{"compound": "Al* on Ir(111) with 11.6 pre-adsorbed Al* per nm²", "system": "surface cell area 1.03 nm²", "method": "rev-vdW-DF2", "remark": "the surface itself rearranges; the layer rearranges into a higher form than its reference, and a lower one may exist; the search may have missed a lower arrangement of the layer", "nearest surface Ir distance from adsorbate Al [Å]": 2.51, "shortest adsorbate-surface Al-Al bond length [Å]": 2.75}